Simulation summary

ordered In0.5Ga0.25Al0.25P in #160, under biaxial strain of +1.6% in the (0001) plane, other dimensions fixed; LDA; computed band gap: 0.66 eV [measured: unstrained In0.5Ga0.25Al0.25P (alloy, F-43m): band gap 2.25 eV (disordered alloy, at direct-indirect crossover composition)]
AgPAsN in #5, C2-ordered, unlike-pair fraction 36%; HSE (remark: doubtful: the cells may differ in a second way, such as a distortion that only some of them made, so their differences needn't come from the stated change); computed band gap: 0.00 eV
ZnO in #156, +1.2% [11-20] uniaxial strain; HSE; computed band gap: 2.39 eV [measured: unstrained ZnO (wurtzite, P63mc): band gap 3.37 eV (bulk)]
K5CuAs2 in R-3m; r²SCAN; computed band gap: 1.13 eV